- In4Se3 [Pnnm]: DFT-HSE06 complexity factor of the electrons in HSE06 1.5, electron mass in HSE06, in the lightest direction 0.15 mₑ, electron mass in HSE06, in the heaviest direction 0.17 mₑ, least vertical distance from the electrons' band to the next, near its edge, in HSE06 0.16 eV, assured complexity factor of the electrons in HSE06 1.5, assured density-of-states mass of the electrons in HSE06 0.21 mₑ
- Mg4ZnSe5 [Cmc21]: r²SCAN+rVV10 density 3.66 g/cm³, energy above competing phases 23 meV/atom, cohesive energy 3.57 eV/atom
- La2PdCu3 [Fmmm]: phonons alone in r²SCAN, at 300 K mean free path of electrons at 300 K in r2SCAN 4.2 nm
- ZrAl2Ge [I4/mmm]: r²SCAN+rVV10 spin polarisation of the current, negative for the minority spin 0.00 %, root-mean-square Fermi velocity 5.86 10⁵ m/s, lowest plasma frequency of any direction 4.17 eV, resistivity times mean free path 14.7 10⁻¹⁶ Ω m², resistivity times mean free path, along the best axis 12.1 10⁻¹⁶ Ω m², resistivity times mean free path, along the worst axis 16.5 10⁻¹⁶ Ω m²
- Hf7B6CN2 [Cmmm]: DFT-r2SCAN magnetic moment 0.00 μB/atom
- In4Sb3Se [I-42m]: r²SCAN+rVV10 shear modulus 10 GPa, Young's modulus 27 GPa
- monoclinic LiVO3 [C2/c]: PBEsol, harmonic lowest optical phonon at Γ (negative if imaginary) by PBEsol -41 cm⁻¹, highest phonon at Γ without the LO shift by PBEsol 989 cm⁻¹, lowest phonon among the waves that double the cell (negative if imaginary) by PBEsol -45 cm⁻¹, most imaginary phonon (negative, or 0 if there is none) by PBEsol -45 cm⁻¹, top of the phonon spectrum by PBEsol 1028 cm⁻¹
- La3As2Cl [Immm]: DFT-r2SCAN product of λ and the phonons' mean square energy in r2SCAN, with any correction for spin-orbit coupling 70 meV², logarithmic mean energy of the phonons that couple 13.4 meV